- bilayer of GaSe-type GaInS2 (S-In-Ga-S from the bottom) on GaSe-type GaInS2 (S-Ga-In-S from the bottom) sliding from AbbA BccB to AbbA CaaC stacking, stacking sequence read from the bottom up, capital letters denote anions: rev-vdW-DF2 (remark: the same calculation in r2SCAN+rVV10 missed its lab check) width of a shear stacking boundary according to the Frenkel-Kontorova model 3.86 nm